Computed values

At the r²SCAN+D3(BJ)-ATM level, the (11-20) face of rhombohedral ZnAlPS (space group R3m, rhombohedral) (5.7 Å film) shows a calculated smallest direct gap of 1.500 eV. According to PBEsol, the (11-20) face of rhombohedral LaIrAl2 (space group R3m, rhombohedral) (8.7 Å film) has a surface energy of 1.3 J/m2. At the PET-OMat-S (machine-learned potential) level, tetragonal In2GaAlTe4 (space group I-42m, tetragonal) shows a formation energy of -0.4 eV/atom. According to r²SCAN+rVV10, triclinic Ca4Al5NiO13 (space group P1, triclinic) (close pair) (remark: doubtful: the cell isn't fully relaxed) has a net spin moment of the cell of 6 μB, a largest spin moment on one atom of 1.967 μB and an interaction energy of the pair (negative for attraction) of -0.097 eV. At the SCAN+rVV10 level, the (010) face of monoclinic Hf2CuGe (space group P2_1/m, monoclinic) (5.6 Å film) (remark: doubtful: it includes the strain energy of another functional's geometry) shows a surface energy of 2.3 J/m2. According to HSE06, CsAgAu2Se2 (space group C2/m) has a calculated widest gap near the Fermi level of 2.337 eV and a calculated gap between filled and empty levels of 2.337 eV. According to HSE06, BaSrCu2O8 (space group P1) has a calculated band gap of 2.4 eV. According to r²SCAN+rVV10, orthorhombic NbMoCo5Al (space group Amm2, orthorhombic) has a density of states within about 0.4 eV of the Fermi level of 0.807 states/eV per atom. At the HISS level, tetragonal GdPd2O4 (space group I4_1/a, tetragonal) shows a largest spin moment on one atom of 6.940 μB. At the vdW-DF-cx level, a slab model of the (110) surface of Pd2Au8Ag (about 8 Å thick (on the ordered crystal's own axes), with Hg for the outermost Au) (remark: doubtful) shows a density of states within about 0.2 eV of the Fermi level of 0.308 states/eV per atom. At the r2SCAN level, the (101) face of tetragonal Y5PdIn4 (space group P4/mmm, tetragonal) (6.9 Å film) shows a work function of 3.6 eV. According to PBEsol, the (311) face of γ′-trinickel aluminide (space group Pm-3m, cubic) (6.4 Å film) has a mean distance to the nearest neighbour of 2.398 Å, a distance between the film's outermost nuclei of 5.109 Å and a shortest distance between two atoms of 2.380 Å.